Calculated properties

r²SCAN predicts that LaNb3O9 (C2, monoclinic) has a highest longitudinal piezoelectric constant e of 9.14 C/m², a magnitude of d_h of 28.0 pC/N, a largest longitudinal open-circuit electric field per unit uniaxial stress of 58.8 mV m/N, a maximum thickness-mode electromechanical coupling coefficient k_t² of 38.5 %, a maximum squared thickness-shear coupling factor of 63.1 % and a maximum effective transverse piezoelectric stress constant of a clamped thin film of 9.15 C/m².
r²SCAN predicts that V2WO8 (Cm, monoclinic) has a highest longitudinal piezoelectric constant e of 1.94 C/m², a maximum longitudinal piezoelectric strain constant of 29.5 pC/N, a largest shear piezoelectric strain coefficient of 62.7 pC/N, a magnitude of d_h of 15.9 pC/N, a largest longitudinal open-circuit electric field per unit uniaxial stress of 310 mV m/N and a maximum thickness-mode electromechanical coupling coefficient k_t² of 22.6 %.
r2SCAN+rVV10 and r2SCAN gives cuprous mercuric iodide (P-42m, tetragonal) a highest longitudinal piezoelectric constant e of 0.34 C/m², a maximum longitudinal piezoelectric strain constant of 13.1 pC/N, a largest shear piezoelectric strain coefficient of 25.3 pC/N, a magnitude of d_h of 0.0 pC/N, a largest longitudinal open-circuit electric field per unit uniaxial stress of 143 mV m/N and a maximum thickness-mode electromechanical coupling coefficient k_t² of 2.9 %.
r²SCAN predicts that BeSnAsP (I212121) has a highest longitudinal piezoelectric constant e of 0.07 C/m², a maximum longitudinal piezoelectric strain constant of 0.6 pC/N, a largest shear piezoelectric strain coefficient of 1.2 pC/N, a magnitude of d_h of 0.0 pC/N, a largest longitudinal open-circuit electric field per unit uniaxial stress of 5.1 mV m/N and a maximum thickness-mode electromechanical coupling coefficient k_t² of 0.0 %.
r2SCAN+rVV10 and r2SCAN predicts that Na(H3PO4)(HSO4) (P21, monoclinic) has a highest longitudinal piezoelectric constant e of 0.62 C/m², a maximum longitudinal piezoelectric strain constant of 14.3 pC/N, a largest shear piezoelectric strain coefficient of 16.5 pC/N, a magnitude of d_h of 8.0 pC/N, a largest longitudinal open-circuit electric field per unit uniaxial stress of 263 mV m/N and a maximum thickness-mode electromechanical coupling coefficient k_t² of 12.9 %.
r²SCAN predicts that Sr2(NO3)(OH)3 (P-62m, hexagonal) has a highest longitudinal piezoelectric constant e of 0.24 C/m², a maximum longitudinal piezoelectric strain constant of 5.4 pC/N, a largest shear piezoelectric strain coefficient of 10.8 pC/N, a magnitude of d_h of 0.0 pC/N, a largest longitudinal open-circuit electric field per unit uniaxial stress of 75.2 mV m/N and a maximum thickness-mode electromechanical coupling coefficient k_t² of 0.9 %.
r2SCAN+U and HSE06 gives Mn(SO2)2(AsF6)2 (Fdd2, orthorhombic) a highest longitudinal piezoelectric constant e of 0.29 C/m² and a maximum thickness-mode electromechanical coupling coefficient k_t² of 21.0 %.
r²SCAN predicts that MgInGaO4 (R3m, rhombohedral) has a highest longitudinal piezoelectric constant e of 0.88 C/m², a maximum longitudinal piezoelectric strain constant of 5.6 pC/N, a largest shear piezoelectric strain coefficient of 7.2 pC/N, a magnitude of d_h of 1.1 pC/N, a largest longitudinal open-circuit electric field per unit uniaxial stress of 55.5 mV m/N and a maximum thickness-mode electromechanical coupling coefficient k_t² of 3.1 %.